First-principles data

Calculations on K₂NbBr₄Cl₂ (space group C2/m) with r²SCAN+rVV10 yield an electron effective mass along a direction 19° from [100] of 1.6 mₑ, an electron effective mass along b of 2.4 mₑ and an electron mass 19° off the ab-plane normal of 2.4 mₑ.
Calculations on CaPd₄Zn₂In (space group R3̄m) with r²SCAN yield a R at λ = 450 nm of 45 %, a R at λ = 550 nm of 47 %, a R at λ = 633 nm of 60 % and a R at λ = 650 nm of 62 %.
Calculations on KCuAm₂S₄ (space group Cmcm) with r²SCAN yield a μ_0M_s of 0.73 T and an electron spin polarisation at ε_F of 100 %.
With r²SCAN, we obtain for dicesium lithium hexacyanochromate(III) (space group Fm3̄m) an average Cs Bader charge of 0.93 e, an average Li Bader charge of 0.92 e, an average Cr Bader charge of 1.65 e, an average C Bader charge of 0.70 e and an average N Bader charge of -1.44 e.
Calculations on SrMgIn₂ (space group P4/mmm) with r²SCAN yield an imaginary part of the interband dielectric function at 3 eV of 11 and an imaginary part of the interband dielectric function at 5 eV of 3.1.
Calculations on KSmGeSe4 (space group P21) with r²SCAN+rVV10 yield a principal component of the electric field gradient at the potassium site of 0.85 ×10²¹ V/m², an asymmetry parameter η of the K EFG tensor of 0.25, a K NQCC (absolute value) of 1.23 MHz, a maximum potassium nuclear quadrupole resonance (NQR) frequency of 0.623 MHz, a principal component of the electric field gradient at the germanium site of -2.15 ×10²¹ V/m² and an asymmetry parameter η of the Ge EFG tensor of 0.84.
Calculations on Mn₂NbGa (space group Fm3̄m) with r²SCAN yield a R at λ = 450 nm of 50 %, a R at λ = 550 nm of 47 %, a R at λ = 633 nm of 55 % and a R at λ = 650 nm of 57 %.
With r²SCAN+rVV10, we obtain for CuPd₃O₈ (space group C2/m) a mean Cu spin moment together with the spin it induces in its surroundings of 1 μ_B.